Simulation summary

BaSnBiTaO6 (Cm, monoclinic)
functional: DFT (r2SCAN)
density: 7.599 g/cm³
mean distance to the nearest neighbour: 2.094 Å
lattice constant a: 10.01 Å
lattice constant b: 6.005 Å
lattice constant c: 6.439 Å
β of the conventional cell: 123.1 °

KLiMg3O4 (Cm, monoclinic)
functional: hybrid DFT (HSE06)
density: 2.737 g/cm³
mean distance to the nearest neighbour: 2.036 Å
lattice constant a: 11.40 Å
lattice constant b: 3.387 Å
lattice constant c: 7.972 Å
β of the conventional cell: 133.8 °

Sr4Cu2N (I4/mmm, tetragonal)
functional: DFT (r2SCAN)
density: 3.973 g/cm³
mean distance to the nearest neighbour: 2.738 Å
lattice constant a: 5.147 Å
lattice constant c: 15.51 Å
mean distance from the Cu site to its 9 nearest neighbours: 3.441 Å

Ag8SeF6 (R-3, rhombohedral)
functional: DFT (r2SCAN)
density: 7.524 g/cm³
mean distance to the nearest neighbour: 2.285 Å
lattice constant a: 8.460 Å
lattice constant c: 11.28 Å
mean distance from the Se site to its 6 nearest neighbours: 2.708 Å